Simulation summary

OH-terminated amorphous Al₂O₃ (7.2 OH nm⁻²), surface O atom (bonded to 3 Al; accepting an H bond from O; 2.9 Å below the adsorbate-free surface's top heavy atom) beside intact adsorbed SiH2, areal coverage of 0.90 per square nanometer; r2SCAN+rVV10 (remark: one small patch, and a learned potential made the glass; the surface is metastable, as it has a lower form; at best metastable, as a reacted form is lower; a bond of the surface opens); smallest bonded O–Al distance: 1.78 Å; longest O–Al bond length: 1.90 Å; H···A distance as acceptor A in O–H···A: 1.71 Å